Within DD-r2SCANH+SOC, CaGaH5 (P21) (+2% biaxial strain in the (001) plane) is found to have a calculated band gap of 4.35 eV. Cl2CsHfI4Rb (Cm) was studied in LDA, where its calculated band gap equals 2.22 eV. Within rev-vdW-DF2, PbO2 (lead dioxide) (C2/m) (uniaxial [010] strain of +3%, laterally clamped) is found to have a density of states within about 0.2 eV of the Fermi level of 0.181 states/eV per atom. Within r2SCAN+SOC, C3NbVW (I4mm) (+1.5% strain applied along the [100] axis) is found to have a volume of 10.4 Å³/atom.